Simulation summary

2H delafossite AuAlO2 | DFT-r2SCAN | formation energy: -2.08 eV per atom
Ni6PtO8 (#225) | r²SCAN+U | bulk modulus: 177 GPa
InTi3N2 (P63/mmc) | isotropic Eliashberg theory in r²SCAN | superconducting temperature by isotropic Eliashberg theory: 7.5 K
Sc6IrO12 (#148) | DFT-r2SCAN | bulk modulus: 178 GPa
Mn3ScO6 (P-1) | DFT-r2SCAN | largest atomic moment: 3.37 μB | magnetisation: 0.00 T | lead of parallel spins over the best other order: -11 meV per magnetic atom
hexagonal Pd2Ge (P-62m) | DFT-r2SCAN | bulk modulus: 168 GPa
V2Si2O7 (#2) | r²SCAN+U | shear modulus: 80 GPa | Young's modulus: 209 GPa
SnO (#64) | rev-vdW-DF2 | density: 6.16 g/cm³ | energy above competing phases: 120 meV/atom; vs experiment: SnO (tetragonal, P4/nmm): density = 6.45 g/cm³ (298 K)
Be2SnSiP4 (#115), temperature: 300, grain: 20 | DFT-r2SCAN | lattice thermal conductivity along c at 300 K by the Boltzmann equation in r2SCAN: 23.61 W/(m K)
LiCa2AlSi2 (Ibam) | DFT-PBEsol | density: 2.28 g/cm³ | energy above competing phases: -20 meV/atom | states at Fermi level: 0.15 per eV per atom
fluorite-type CuAl2 (Fm-3m), spin-orbit: if heavy | phonons alone in r²SCAN, at 300 K | phonon-limited resistivity at 300 K: 4.08 μΩ cm | mean free path of electrons at 300 K in r2SCAN, with any correction for spin-orbit coupling: 23.8 nm; vs experiment: CuAl2 (θ, body-centred tetragonal, I4/mcm): resistivity = 7 μΩ cm (293 K)
FeCrO3 (#155) | Boltzmann equation in the hybrid HSE06 | share of the lattice thermal conductivity that is tunnelling between modes at 300 K by the Boltzmann equation in HSE06: 1.93 % | mean width of the phonons, as a share of their frequency, at 300 K by the Boltzmann equation in HSE06: 1.30 %
pyrite-type PtP2 | Boltzmann transport at a constant relaxation time (r²SCAN's bands fitted to HSE06's, with spin-orbit coupling) | conductivity mass with 10²¹ holes per cm³ at 600 K: 0.31 mₑ | Seebeck coefficient with 10²¹ holes per cm³ at 600 K from the bands alone: 80 μV/K | ratio of the best axis's peak power factor with electrons at 600 K to the worst axis's at that doping: 1.0 | ratio of the best axis's peak power factor with holes at 600 K to the worst axis's at that doping: 1.0 | complexity factor with 10²¹ electrons per cm³ at 600 K: 4.7 | complexity factor with 10²¹ holes per cm³ at 600 K: 9.6
AgSe (Pbca), (001) surface | DFT-r2SCAN | surface energy: 0.25 J/m²
Li2Zn4O5 (Pnnm) | DFT-r2SCAN | magnetic moment: 0.00 μB per atom
Zr3C2Te (P63/mmc) | r²SCAN+rVV10 | density: 7.22 g/cm³ | energy above competing phases: 13 meV/atom | cohesive energy: 7.03 eV/atom | states at Fermi level: 0.17 per eV per atom
SrAc2H4S2 (#139) | r²SCAN, averaged at 300 K, over all directions | mean hole mass: 0.54 mₑ
Mo4C15O4N3Cl8 (#38), wavelength: 633, thickness: 10 | DFT-r2SCAN | redness a*: -7 | yellowness b*: 10 | chroma C*: 12 | share of sunlight that a flat surface absorbs: 56 % | transmittance of daylight through a film 10 nm thick: 95 % | width of the hyperbolic range of photon energy: 2.47 eV
Sc8O7N (#166) | DFT-r2SCAN | volume: 11.0 Å³ per atom
Cu3Si (#221) | DFT-PBEsol | volume: 11.5 Å³ per atom
InGeSe (#166), carriers: both | DFT-HSE06 | electron mass in HSE06, in the lightest direction: 0.08 mₑ | electron mass in HSE06, in the heaviest direction: 0.08 mₑ | assured density-of-states mass of the electrons in HSE06: 0.08 mₑ | complexity factor of the electrons in HSE06: 0.9 | assured complexity factor of the electrons in HSE06: 0.9 | least vertical distance from the electrons' band to the next, near its edge, in HSE06: 0.87 eV
TaFe6Ge6 (#191) | DFT-r2SCAN | volume: 13.6 Å³ per atom
LaAg8In4 (#140) | DFT-r2SCAN | volume: 21.4 Å³ per atom
Li4Al3Te6I (#146) | DFT-r2SCAN | magnetic moment: 0.00 μB per atom